{"compound": "orthorhombic ZrCaO₃", "space_group": "Pnma", "system": "+2.4% biaxial strain in the (010) plane, other dimensions held", "method": "SevenNet-l3i5+D3(BJ) (machine-learned potential)", "strain energy [meV per atom]": 17.33, "mean biaxial stress (tension positive) [GPa]": 8.408}
{"compound": "AuRh₇", "space_group": "Fm3̄m", "method": "HSE06", "lowest zone-centre optic mode frequency (negative when imaginary) [1/cm]": 103.1}
{"compound": "C40 CrSi₂", "space_group": "P6₂22", "system": "+1.5% biaxial strain in the (0001) plane, other dimensions held", "method": "PBEsol", "strain energy [meV per atom]": 7.821, "mean biaxial stress (tension positive) [GPa]": 6.966}
{"compound": "HgNaS", "space_group": "C2/m", "method": "HSE06", "remark": "doubtful", "me* [m_e]": 0.29}
{"compound": "In₄SrBaO₈", "space_group": "Pm", "system": "at 12 GPa", "method": "PBEsol", "hole effective mass (harmonic mean over directions) [m_e]": 1.354}
{"compound": "MgHgSe₂", "space_group": "Cmc2₁", "system": "on the lattice of CdMgSe2", "method": "r2SCAN", "me* [m_e]": 0.23}
{"compound": "InFe₄Ti", "space_group": "F4̄3m", "system": "+2.4% biaxial strain in the (111) plane, other dimensions held", "method": "WC", "remark": "doubtful", "electronic density of states near the Fermi level (within about 0.2 eV) [states/eV per atom]": 0.644, "spin polarization near the Fermi level [%]": 13.71, "highest spin magnetic moment among all atomic sites [μB]": 1.892}
{"compound": "Ca4Sn3O10", "space_group": "I4/mmm", "method": "SevenNet-0 (machine-learned potential)", "remark": "without LO-TO splitting", "highest Γ-point phonon frequency [1/cm]": 755}
{"compound": "SiCl₂F₃I", "space_group": "Cmce", "system": "at 1 GPa", "method": "r2SCAN+D4+SOC", "me* [m_e]": 1.62}
{"compound": "Ga₃AlAu₂Cu₂Ta₁₆", "space_group": "I422", "system": "at 1.5 GPa", "method": "PBEsol", "cell volume per atom [Å³/atom]": 16.6}
{"compound": "InNaAsH", "space_group": "P6₃mc", "method": "HSE06", "theoretical smallest direct gap [eV]": 1.649}
{"compound": "AgTe2O5", "space_group": "C2/c", "system": "+0.8% biaxial strain in the (001) plane", "method": "r2SCAN+D3(BJ)", "maximum first-shell O–neighbour separation r_max [angstrom]": 2.171, "out-of-plane strain ε⊥ for the (001) orientation [%]": -0.756}